According to GW (G0W0@r2SCAN), In₃CaP₃ (No. 156) (start: r²SCAN) has a calculated E_gap of 1.32 eV.
According to PBEsol, CuSr₂K (No. 164) has a formation energy from the elements of 0.00 eV per atom.
According to r2SCAN+rVV10, KB₂PO₆ (No. 33) (remark: without LO-TO splitting) has an ω_max(Γ) of 1480 cm⁻¹.
At the r2SCAN+rVV10 level, SnAsPS (Pmn21) shows an electron density-of-states effective mass of 0.70 m0, an electron effective mass in the lightest direction of 0.21 m0, a m*_e along the heaviest axis of 0.37 m0, an interband spacing to the next-higher band at the electron band edge of 0.56 eV, a hole density-of-states effective mass of 0.87 m0 and a hole effective mass in the lightest direction of 0.24 m0.
According to G0W0 with spin-orbit coupling, Bi₂WO₆ (bismuth tungstate) (No. 29) has a calculated E_gap of 3.66 eV.
At the r²SCAN level, ZnTl₂F₄ (No. 139) (remark: without LO-TO splitting) shows an ω_max(Γ) of 394 cm⁻¹.
At the r²SCAN level, ZnLiKO₂ (No. 156) shows a m_h* along the heaviest direction of 11.24 m0, a splitting between the top two valence bands at the VBM of 0.00 eV, a smallest splitting between the lowest and next conduction bands near the conduction band minimum of 3.22 eV, a minimum energy spacing between the highest and second-highest valence bands near the band edge of 0.00 eV, an abs(E_c↑ − E_c↓) of 0.00 eV and an absolute VBM offset between spin channels of 0.00 eV.
At the r²SCAN level, TiMgLi₂O₃ (No. 160) shows a maximum local moment m_max of 1.08 μ_B, a magnetization of 0.00 T and an energetic preference for ferromagnetism over the lowest-lying alternative ordering of -129 meV per magnetic atom.
At the r2SCAN+rVV10 level, Ir₂Sn₃Te₃ (No. 148) shows a crystallographic density D_x of 9.04 g cm⁻³, an E_hull (compound itself excluded from the hull) of 39 meV per atom and a cohesive energy of 4.55 eV per atom.
According to r²SCAN, SnSb₂Te (No. 160) has a crystallographic density D_x of 6.13 g cm⁻³, an E_hull (compound itself excluded from the hull) of 13 meV per atom, a cohesive energy of 2.77 eV per atom and a density of states at the Fermi level of 0.06 per eV per atom.
At the r2SCAN, of the electrons alone level, PdNa₂Se₂ (No. 36) shows a birefringence δ of 1.062.
According to r²SCAN, Ti₃CaN₄ (No. 166) has an Allen-Dynes logarithmic average frequency ω_ln calculated with the r2SCAN functional of 28.2 meV, a clean-limit London penetration depth (r2SCAN) of 66 nm, a coherence length ξ of the defect-free superconductor calculated with the r2SCAN functional of 81 nm, a relative spread of the superconducting gap Δ_k across the Fermi surface in r2SCAN of 67 % and a r2SCAN-calculated λ × mean-squared phonon energy of 895 meV².
According to r2SCAN+rVV10, Ag₂BaSiSe₄ (No. 23) has a calculated E_gap of 0.72 eV. Experimentally, Ag2BaSiSe4 (tetragonal, I-42m) has a band gap of 1.83 eV.
According to r2SCAN+rVV10, TlAuK₆Se₃ (No. 186) has a magnetic moment of 0.00 μB per atom.
At the PBEsol level, Sr2Pt (R-3m) shows a calculated E_gap of 0.00 eV.
According to r2SCAN with independent particles and r2SCAN's gap, at long wavelengths, RbCd2As2H (I4mm) has an IPA birefringence Δn(0) in the static limit of 0.006 and a n(0) (IPA) of 3.05.